Computed values

With r2SCAN, we obtain for the (010) surface of orthorhombic Ba2In2O5 (Pmm2) (terminated by a half layer of InO over O) an E_vac − E_F of 4.40 eV.

With r²SCAN+rVV10, we obtain for the (01-1) surface of triclinic Nd2(C2O4)3·6H2O (P-1) (terminated by a half layer of C2H4 over O) an E_vac − E_F of 2.53 eV.

With r²SCAN+rVV10, we obtain for the (010) surface of monoclinic La6As5Te (C2/m) (terminated by 2 As over 2 La) an E_vac − E_F of 3.19 eV.

Calculations on the (111) surface of cubic Rb2SbBr6 (Fm-3m) (terminated by RbBr3 over Sb) with r²SCAN+rVV10 yield an E_vac − E_F of 5.44 eV.

Calculations on the (100) surface of cubic CaCu4In (F-43m) (terminated by a half layer of Ca over 2 Cu) with r2SCAN yield an E_vac − E_F of 2.86 eV.

With r2SCAN, we obtain for the (001) surface of orthorhombic Zr3NiO (Cmcm) (terminated by O over Zr) an E_vac − E_F of 3.22 eV.

In the lab, HfB2 (P6/mmm) shows a work function of 3.85 eV. With r2SCAN, we obtain for the (0001) surface of hexagonal HfB2 (terminated by Hf over 2 B) an E_vac − E_F of 4.73 eV.

Calculations on the (101) surface of orthorhombic ZrNiSi (Pnma) (terminated by ZrSi over Zr) with r2SCAN yield an E_vac − E_F of 3.41 eV.

With r2SCAN, we obtain for the (01-12) surface of trigonal ordered Ba0.5Sr0.5GaSi (P-3m1) (terminated by Ga over Si) an E_vac − E_F of 3.27 eV.

In the lab, NbSi2 (P6222) shows a work function of 4.18 eV (298 K). Calculations on the (10-10) surface of C40 NbSi2 (P6222) (ending in Nb over 2 Si) with r2SCAN yield an E_vac − E_F of 3.52 eV.

Calculations on the (010) surface of orthorhombic La2Mg4RhIr (Amm2) (terminated by La2Mg4RhIr over La2Mg4RhIr) with r2SCAN yield an E_vac − E_F of 3.15 eV.

With r2SCAN, we obtain for the (010) surface of Ca5In2N4 (Cmce) (ending in N over Ca) an E_vac − E_F of 3.12 eV.

With r2SCAN, we obtain for the (001) surface of orthorhombic CaPdIn (Pnma) (terminated by Ca over Pd) an E_vac − E_F of 3.03 eV.

With r2SCAN, we obtain for the (103) surface of tetragonal La4Ni3O10 (terminated by O over NiO) an E_vac − E_F of 4.77 eV.

Calculations on the (001) surface of monoclinic Cu2HgIn2S5 (Cm) (terminated by a half layer of Cu over S) with r2SCAN yield an E_vac − E_F of 5.21 eV.

Calculations on the (101) surface of tetragonal V4Zn5 (I4/mmm) (terminated by a half layer of V2Zn over VZn2) with r2SCAN yield an E_vac − E_F of 3.87 eV.